Simulation summary

We ran r2SCAN on orthorhombic MnGaAl3 intermetallic [Imma, No. 74] and found that its bulk modulus K is 84 GPa. When monoclinic KGdSiS4 [P2_1, No. 4] is calculated with r2SCAN+rVV10, the bulk modulus K is 30 GPa. We ran r2SCAN on orthorhombic LaMn2PN [Cmcm, No. 63] and found that its bulk modulus K is 108 GPa. We ran r2SCAN on cubic Ti6PdZn intermetallic [Pm-3, No. 200] and found that its bulk modulus K is 127 GPa. We ran r2SCAN on LiYP4O12 [C2/c] and found that its bulk modulus K is 60 GPa. When monoclinic Ta8NbMo2 intermetallic [C2/m, No. 12] is calculated with r2SCAN, the bulk modulus K is 210 GPa. When CoPd2Te6 [P-31m] is calculated with r2SCAN+rVV10, the bulk modulus K is 62 GPa. When La2Ni2Zn3Al [Cm] is calculated with r2SCAN, the bulk modulus K is 78 GPa. We ran r2SCAN on hexagonal Nb4SnGeB2 [P-6m2, No. 187] and found that its bulk modulus K is 174 GPa. When C22H17N [C2] is calculated with r2SCAN+rVV10, the bulk modulus K is 12 GPa. When Ti2FeAl3 [P63/mmc] is calculated with r2SCAN, the bulk modulus K is 126 GPa. When tetragonal lanthanum magnesium tin nitride LaMg2SnN [P4/mmm, No. 123] is calculated with r2SCAN, the bulk modulus K is 78 GPa.